Simulation summary

1. CrNi7 [Fm-3m, no. 225]: PBEsol+DMFT maximum long-time d-shell magnetic moment in the paramagnetic phase 2.775 μB, largest instantaneous d-electron local moment 3.246 μB
2. ScCo4Au [F-43m, no. 216], gallium-for-gold substitution, sublattice concentration 1/4: PBEsol+DMFT maximum long-time d-shell magnetic moment in the paramagnetic phase 0.781 μB, largest instantaneous d-electron local moment 1.573 μB
3. HMnOCl [Cmc21, no. 36], iron-for-manganese substitution, sublattice concentration 1/8: PBEsol+DMFT maximum long-time d-shell magnetic moment in the paramagnetic phase 4.874 μB, largest instantaneous d-electron local moment 4.887 μB
4. Ni5Cu [P-6m2, no. 187]: PBEsol+DMFT maximum long-time d-shell magnetic moment in the paramagnetic phase 0.328 μB, largest instantaneous d-electron local moment 1.039 μB, ratio of the quasiparticle effective mass to the band mass 2.250
5. Nb3Mo5 [Im-3m, no. 229], neutral molybdenum monovacancy (next to 2 Mo and 6 Nb), 32-atom simulation cell: PBEsol+DMFT maximum long-time d-shell magnetic moment in the paramagnetic phase 0.096 μB, largest instantaneous d-electron local moment 1.783 μB
6. Fe4Ge, (110) film, about 9 Å thick: PBEsol+DMFT maximum long-time d-shell magnetic moment in the paramagnetic phase 2.363 μB, largest instantaneous d-electron local moment 2.639 μB
7. Mg12RhIn3 [P4/mmm], Pb substituting for In (site 2 of 2), 1 in 6: PBEsol+DMFT maximum long-time d-shell magnetic moment in the paramagnetic phase 0.030 μB, largest instantaneous d-electron local moment 0.933 μB
8. MnAgAl2 [P4/mmm, no. 123], neutral manganese monovacancy, 32-atom simulation cell: PBEsol+DMFT maximum long-time d-shell magnetic moment in the paramagnetic phase 2.838 μB, largest instantaneous d-electron local moment 3.144 μB
9. Sc3MnCu2Pb3 [Amm2, no. 38]: PBEsol+DMFT maximum long-time d-shell magnetic moment in the paramagnetic phase 3.572 μB, largest instantaneous d-electron local moment 3.683 μB
10. MgVCo2 [P4/mmm, no. 123], (110)-oriented surface, slab thickness = 4.0 Å: PBEsol+DMFT maximum long-time d-shell magnetic moment in the paramagnetic phase 0.336 μB, largest instantaneous d-electron local moment 1.986 μB, ratio of the quasiparticle effective mass to the band mass 1.524
11. SrAlVO5 [C2/c, no. 15], neutral vanadium on the strontium site, 32-atom simulation cell: PBEsol+DMFT maximum long-time d-shell magnetic moment in the paramagnetic phase 2.951 μB, largest instantaneous d-electron local moment 3.029 μB
12. Ti4VN4 [I4/m, no. 87], (001)-oriented surface, slab thickness = 4.2 Å: PBEsol+DMFT maximum long-time d-shell magnetic moment in the paramagnetic phase 0.837 μB, largest instantaneous d-electron local moment 2.047 μB, ratio of the quasiparticle effective mass to the band mass 1.614
13. InMnTiS3 [Cmcm, no. 63], neutral indium monovacancy, 36-atom simulation cell: PBEsol+DMFT (remark: not the ground state) maximum long-time d-shell magnetic moment in the paramagnetic phase 3.568 μB, largest instantaneous d-electron local moment 3.736 μB
14. CrIr2 [P-62m, no. 189]: PBEsol+DMFT maximum long-time d-shell magnetic moment in the paramagnetic phase 0.334 μB, largest instantaneous d-electron local moment 2.043 μB, ratio of the quasiparticle effective mass to the band mass 1.184
15. CrPdP [P-62m, no. 189], (10-10)-oriented surface, slab thickness = 10.9 Å: PBEsol+DMFT maximum long-time d-shell magnetic moment in the paramagnetic phase 3.994 μB, largest instantaneous d-electron local moment 4.134 μB
16. MgPtPd4 [Cmmm, no. 65], (010)-oriented surface, slab thickness = 11.6 Å: PBEsol+DMFT maximum long-time d-shell magnetic moment in the paramagnetic phase 0.077 μB, largest instantaneous d-electron local moment 0.652 μB, ratio of the quasiparticle effective mass to the band mass 1.079